Calculated properties

The reaction SiPh(OMe)3 → SiPh(OMe)2* + OMe* (SiPh(OMe)3 = trimethoxy(phenyl)silane) on clean Cu(111) (1.48 nm² surface unit cell) was studied in r²SCAN+rVV10 (remark: this method missed its lab check on barriers), where its activation barrier from the adsorbed state equals 1.14 eV and its ETS − E(separated reactants) equals -0.39 eV.